First-principles data

* tetragonal BaBi₄O₆Cl₂ in I4/mmm, No. 139, neutral Vac_Bi defect (site 1 of 2), 26-atom cell, from the pure elements: DFT (r2SCAN) (remark: doubtful: it includes the strain energy of another functional's geometry) formation energy 5.01 eV